Simulation summary

bare W(110), (tert-butylimido)tris(dimethylamido)tantalum adsorbed on a full inhibitor layer of butanethiol (bound by BuSH → C4H9* + S* + ½ H2; 2.7 per nm²), 1.48 nm² cell, gas at 10 Pa
functional: transition-state theory on rev-vdW-DF2//r2SCAN+rVV10
remark: not checked against measurements; with estimated vibrations
log10 θ_mol,eq (fractional, non-reactive) at 250 °C: -8.9

non-crystalline SiO2 with 4.1 surface OH groups per square nanometer, bis(cyclopentadienyl)ruthenium adsorbed on a full inhibitor layer of (dimethylamino)trimethylsilane (bound by SiMe3(NMe2) + H* → SiC3H9* + C2H7N; 2.8 per nm²), less one molecule per cell,, 1.45 nm² cell, gas at 10 Pa
functional: transition-state theory on HSE06-D3(BJ)//r2SCAN+rVV10
remark: not checked against measurements; one patch of a glass that a learned potential made; the slab has a lower form; with estimated vibrations
log10 θ_mol,eq (fractional, non-reactive) at 250 °C: -5.7

clean TiN(100), tricarbonyl(trimethylenemethane)ruthenium adsorbed on a full inhibitor layer of pyrrole (bound by pyrrole → C4H4N* + ½ H2; 3.9 per nm²), 1.78 nm² cell, gas at 10 Pa
functional: transition-state theory on r2SCAN+rVV10
remark: not checked against measurements; with estimated vibrations
log10 θ_mol,eq (fractional, non-reactive) at 250 °C: -5.0

amorphous Si3N4, surface groups: 4.3 NH2/nm² + 4.3 NH/nm², MoO2Cl2 adsorbed on a full inhibitor layer of 1,2-ethanedithiol (bound by ethanedithiol + NH2* → C2H5S2* + NH3; 3.4 per nm²), less one molecule per cell,, 1.16 nm² cell, gas at 10 Pa
functional: transition-state theory on optB88-vdW//r2SCAN+rVV10
remark: not checked against measurements; one patch of a glass that a learned potential made; the reference layer relaxed to a lower form; the slab has a lower form; with estimated vibrations
log10 θ_mol,eq (fractional, non-reactive) at 400 °C: -8.1

pristine Cu(111), bis(ethylcyclopentadienyl)ruthenium adsorbed on a full inhibitor layer of pyrrole (bound by pyrrole → C4H4N* + ½ H2; 4.0 per nm²), 1.48 nm² cell, gas at 10 Pa
functional: transition-state theory on rev-vdW-DF2//r2SCAN+rVV10
remark: not checked against measurements; with estimated vibrations
log10 θ_mol,eq (fractional, non-reactive) at 250 °C: -6.3

bare Mo(110), ethanethiol adsorbed, 1.12 nm² cell, gas at 10 Pa
functional: transition-state theory on optB88-vdW//r2SCAN+rVV10
remark: not checked against measurements
log10 θ_mol,eq (fractional, non-reactive) at 250 °C: 0.0

non-crystalline HfO2 with 6.7 surface OH groups per square nanometer, H2O adsorbed on a full inhibitor layer of hexamethyldisilazane (bound by SiMe3(NHSiMe3) + H* → SiC3H9* + SiC3H11N; 2.5 per nm²), 1.19 nm² cell, gas at 10 Pa
functional: transition-state theory on HSE06-D3(BJ)//r2SCAN+rVV10
remark: r2SCAN+rVV10 missed its lab check on layers' densities and losses; one patch of a glass that a learned potential made
log10 θ_mol,eq (fractional, non-reactive) at 250 °C: -4.3

pristine Ru(0001), MoO2Cl2 adsorbed on a full inhibitor layer of acetylacetone (enol) (bound by Hacac → C5H7O2* + ½ H2; 2.5 per nm²), less one molecule per cell,, 1.57 nm² cell, gas at 10 Pa
functional: transition-state theory on r2SCAN+rVV10
remark: not checked against measurements; with estimated vibrations
log10 θ_mol,eq (fractional, non-reactive) at 400 °C: 0.0